DFT results

- two-atom system of uncharged Ga and Tc in free space, unrestricted formalism, lowest electronic state obtained: scalar-relativistic PBE0 (remark: unlike r2SCAN's) number of excess majority-spin electrons at a distance of 0.3 Å 0.00, number of excess majority-spin electrons at a distance of 1.3 Å 0.00, number of excess majority-spin electrons at a distance of 1.5 Å 2
- an isolated pair of neutral Ti and Pd atoms, lowest electronic state found, spin-unrestricted: scalar-relativistic r2SCAN number of excess majority-spin electrons at a distance of 0.25 Å 0.00, number of excess majority-spin electrons at a distance of 0.3 Å 0.00, number of excess majority-spin electrons at a distance of 0.35 Å 0.00, number of excess majority-spin electrons at a distance of 0.4 Å 0.00, number of excess majority-spin electrons at a distance of 0.45 Å 0.00, number of excess majority-spin electrons at a distance of 0.5 Å 2
- two-atom system of uncharged Mo and Xe in free space, unrestricted formalism, lowest electronic state obtained: scalar-relativistic PBE0 (remark: unlike r2SCAN's) number of excess majority-spin electrons at a distance of 1.4 Å 4, number of excess majority-spin electrons at a distance of 2.2 Å 4
- two-atom system of uncharged K and Ag in free space, unrestricted formalism, lowest electronic state obtained: scalar-relativistic Hartree-Fock (remark: unlike r2SCAN's) number of excess majority-spin electrons at a distance of 0.4 Å 2, number of excess majority-spin electrons at a distance of 0.45 Å 2
- two-atom system of uncharged Ag and Cs in free space, unrestricted formalism, lowest electronic state obtained: scalar-relativistic r2SCAN number of excess majority-spin electrons at a distance of 1.5 Å 0.00, number of excess majority-spin electrons at a distance of 1.6 Å 0.00, number of excess majority-spin electrons at a distance of 1.8 Å 0.00, number of excess majority-spin electrons at a distance of 2 Å 0.00, number of excess majority-spin electrons at a distance of 2.2 Å 0.00, number of excess majority-spin electrons at a distance of 2.4 Å 0.00
- two-atom system of uncharged Zn and Ag in free space, unrestricted formalism, lowest electronic state obtained: scalar-relativistic r2SCAN number of excess majority-spin electrons at a distance of 2.2 Å 1, number of excess majority-spin electrons at a distance of 2.4 Å 1
- two-atom system of uncharged Fe and Cs in free space, unrestricted formalism, lowest electronic state obtained: scalar-relativistic r2SCAN number of excess majority-spin electrons at a distance of 0.7 Å 1, number of excess majority-spin electrons at a distance of 0.8 Å 1, number of excess majority-spin electrons at a distance of 0.9 Å 1, number of excess majority-spin electrons at a distance of 1 Å 1, number of excess majority-spin electrons at a distance of 1.1 Å 1, number of excess majority-spin electrons at a distance of 1.2 Å 1
- two-atom system of uncharged Rb and W in free space, unrestricted formalism, lowest electronic state obtained: scalar-relativistic PBE0 (remark: unlike r2SCAN's) number of excess majority-spin electrons at a distance of 0.35 Å 1, number of excess majority-spin electrons at a distance of 1.8 Å 3
- isolated neutral Ti–Ti diatomic system, unrestricted formalism, lowest electronic state obtained: scalar-relativistic r2SCAN number of excess majority-spin electrons at a distance of 1.8 Å 2
- two-atom system of uncharged C and Sb in free space, unrestricted formalism, lowest electronic state obtained: scalar-relativistic r2SCAN (remark: the basis may hold a barely bound electron too tightly) number of excess majority-spin electrons at a distance of 0.15 Å 1
- an isolated pair of neutral Ta and Bi atoms, lowest electronic state found, spin-unrestricted: scalar-relativistic CCSD(T) (remark: unlike r2SCAN's) number of excess majority-spin electrons at a distance of 2 Å 0.00, number of excess majority-spin electrons at a distance of 2.2 Å 0.00, number of excess majority-spin electrons at a distance of 2.4 Å 0.00
- two-atom system of uncharged Ni and Br in free space, unrestricted formalism, lowest electronic state obtained: scalar-relativistic r2SCAN number of excess majority-spin electrons at a distance of 0.25 Å 1, number of excess majority-spin electrons at a distance of 0.3 Å 1, number of excess majority-spin electrons at a distance of 0.35 Å 1, number of excess majority-spin electrons at a distance of 0.4 Å 1, number of excess majority-spin electrons at a distance of 0.45 Å 5, number of excess majority-spin electrons at a distance of 0.5 Å 1
- an isolated pair of neutral As and Pd atoms, lowest electronic state found, spin-unrestricted: scalar-relativistic r2SCAN number of excess majority-spin electrons at a distance of 0.35 Å 1, number of excess majority-spin electrons at a distance of 0.4 Å 1, number of excess majority-spin electrons at a distance of 0.45 Å 1, number of excess majority-spin electrons at a distance of 0.5 Å 1, number of excess majority-spin electrons at a distance of 0.6 Å 1, number of excess majority-spin electrons at a distance of 0.7 Å 1
- two-atom system of uncharged B and Ni in free space, unrestricted formalism, lowest electronic state obtained: scalar-relativistic r2SCAN number of excess majority-spin electrons at a distance of 0.8 Å 1, number of excess majority-spin electrons at a distance of 0.9 Å 1, number of excess majority-spin electrons at a distance of 1 Å 1, number of excess majority-spin electrons at a distance of 1.1 Å 1, number of excess majority-spin electrons at a distance of 1.2 Å 1, number of excess majority-spin electrons at a distance of 1.3 Å 1
- an isolated pair of neutral Pd and Xe atoms, lowest electronic state found, spin-unrestricted: scalar-relativistic Hartree-Fock (remark: unlike r2SCAN's) number of excess majority-spin electrons at a distance of 0.6 Å 4, number of excess majority-spin electrons at a distance of 0.7 Å 2, number of excess majority-spin electrons at a distance of 0.9 Å 2
- two-atom system of uncharged Li and Mn in free space, unrestricted formalism, lowest electronic state obtained: scalar-relativistic r2SCAN (remark: spin-contaminated, so the true ground state's may differ) number of excess majority-spin electrons at a distance of 2 Å 4, number of excess majority-spin electrons at a distance of 2.2 Å 4, number of excess majority-spin electrons at a distance of 2.4 Å 4
- two-atom system of uncharged Te and Au in free space, unrestricted formalism, lowest electronic state obtained: scalar-relativistic r2SCAN number of excess majority-spin electrons at a distance of 1.5 Å 1, number of excess majority-spin electrons at a distance of 1.6 Å 1, number of excess majority-spin electrons at a distance of 1.8 Å 1, number of excess majority-spin electrons at a distance of 2 Å 1, number of excess majority-spin electrons at a distance of 2.2 Å 1, number of excess majority-spin electrons at a distance of 2.4 Å 1
- an isolated pair of neutral Mn and As atoms, lowest electronic state found, spin-unrestricted: scalar-relativistic CCSD(T) (remark: less sure, as one determinant describes the pair poorly; unlike r2SCAN's) number of excess majority-spin electrons at a distance of 1 Å 0.00
- two-atom system of uncharged In and Bi in free space, unrestricted formalism, lowest electronic state obtained: scalar-relativistic LDA (remark: unlike r2SCAN's) number of excess majority-spin electrons at a distance of 0.45 Å 2, number of excess majority-spin electrons at a distance of 0.5 Å 2, number of excess majority-spin electrons at a distance of 0.9 Å 0.00, number of excess majority-spin electrons at a distance of 2.2 Å 0.00
- an isolated pair of neutral S and Fe atoms, lowest electronic state found, spin-unrestricted: scalar-relativistic MP2 (remark: unlike r2SCAN's) number of excess majority-spin electrons at a distance of 0.9 Å 0.00, number of excess majority-spin electrons at a distance of 1.1 Å 0.00, number of excess majority-spin electrons at a distance of 1.2 Å 0.00, number of excess majority-spin electrons at a distance of 1.3 Å 0.00, number of excess majority-spin electrons at a distance of 1.4 Å 0.00
- two-atom system of uncharged Zn and Se in free space, unrestricted formalism, lowest electronic state obtained: scalar-relativistic MP2 (remark: unlike r2SCAN's) number of excess majority-spin electrons at a distance of 0.5 Å 0.00
- two-atom system of uncharged Na and Te in free space, unrestricted formalism, lowest electronic state obtained: scalar-relativistic r2SCAN number of excess majority-spin electrons at a distance of 2.2 Å 1, number of excess majority-spin electrons at a distance of 2.4 Å 1
- two-atom system of uncharged B and Ar in free space, unrestricted formalism, lowest electronic state obtained: scalar-relativistic Hartree-Fock (remark: unlike r2SCAN's) number of excess majority-spin electrons at a distance of 0.3 Å 3, number of excess majority-spin electrons at a distance of 0.35 Å 3, number of excess majority-spin electrons at a distance of 0.4 Å 3, number of excess majority-spin electrons at a distance of 0.45 Å 3, number of excess majority-spin electrons at a distance of 0.5 Å 3, number of excess majority-spin electrons at a distance of 1.4 Å 3
- an isolated pair of neutral I and Cs atoms, lowest electronic state found, spin-unrestricted: scalar-relativistic r2SCAN (remark: spin-contaminated, so the true ground state's may differ) number of excess majority-spin electrons at a distance of 0.6 Å 2, number of excess majority-spin electrons at a distance of 0.9 Å 2
- two-atom system of uncharged Se and Sr in free space, unrestricted formalism, lowest electronic state obtained: scalar-relativistic MP2 (remark: unlike r2SCAN's) number of excess majority-spin electrons at a distance of 1.2 Å 0.00, number of excess majority-spin electrons at a distance of 1.3 Å 0.00
- two-atom system of uncharged Ca and Ti in free space, unrestricted formalism, lowest electronic state obtained: scalar-relativistic Hartree-Fock (remark: unlike r2SCAN's) number of excess majority-spin electrons at a distance of 0.9 Å 2, number of excess majority-spin electrons at a distance of 2 Å 2
- two-atom system of uncharged Co and Ir in free space, unrestricted formalism, lowest electronic state obtained: scalar-relativistic r2SCAN (remark: spin-contaminated, so the true ground state's may differ) number of excess majority-spin electrons at a distance of 0.6 Å 2
- two-atom system of uncharged Se and Pb in free space, unrestricted formalism, lowest electronic state obtained: scalar-relativistic PBE0 (remark: unlike r2SCAN's) number of excess majority-spin electrons at a distance of 0.5 Å 2
- two-atom system of uncharged Be and V in free space, unrestricted formalism, lowest electronic state obtained: scalar-relativistic MP2 (remark: unlike r2SCAN's) number of excess majority-spin electrons at a distance of 0.2 Å 3, number of excess majority-spin electrons at a distance of 1.3 Å 1, number of excess majority-spin electrons at a distance of 1.4 Å 5, number of excess majority-spin electrons at a distance of 1.5 Å 1
- two-atom system of uncharged Cl and Ru in free space, unrestricted formalism, lowest electronic state obtained: scalar-relativistic r2SCAN number of excess majority-spin electrons at a distance of 0.8 Å 1, number of excess majority-spin electrons at a distance of 0.9 Å 1, number of excess majority-spin electrons at a distance of 1 Å 3, number of excess majority-spin electrons at a distance of 1.1 Å 3, number of excess majority-spin electrons at a distance of 1.2 Å 3, number of excess majority-spin electrons at a distance of 1.3 Å 3
- two-atom system of uncharged He and Xe in free space, unrestricted formalism, lowest electronic state obtained: scalar-relativistic Hartree-Fock (remark: unlike r2SCAN's) number of excess majority-spin electrons at a distance of 0.125 Å 0.00, number of excess majority-spin electrons at a distance of 0.35 Å 2, number of excess majority-spin electrons at a distance of 0.45 Å 2
- an isolated pair of neutral Si and Ni atoms, lowest electronic state found, spin-unrestricted: scalar-relativistic r2SCAN number of excess majority-spin electrons at a distance of 1.8 Å 0.00